Simulation summary

* rhombohedral KN3 in No. 166, (11-20)-oriented surface, 4.1 Å film: r2SCAN electron affinity 0.66 eV
* tetragonal Fr2PoCl4Br2 in No. 139, (101)-oriented surface, 12.4 Å film: HSE06 electron affinity 2.98 eV
* Ti2ZrHfS8, point defect Sn_Ti in a sheet, 1 in 6: optB88-vdW electron affinity 6.01 eV
* Ga2AlAsSe3 in Cm, (010) surface, 5.8 Å film: r2SCAN (remark: doubtful: the cell's symmetry or starting geometry may have kept it from a lower structure) electron affinity 4.36 eV
* hexagonal Al3AsSb2 in No. 186, (10-10)-oriented surface, 7.3 Å film: HSEsol electron affinity 3.84 eV
* tetragonal Ca3BaSe4 in No. 123, (110)-oriented surface, 12.2 Å film: PBEsol electron affinity 2.50 eV
* MgAl2Se4 in R-3m, sheet, 1 layer: LDA electron affinity 3.77 eV
* monoclinic Rb2HOCl in No. 11, (010)-oriented surface, 6.6 Å film: HSE06 electron affinity 1.05 eV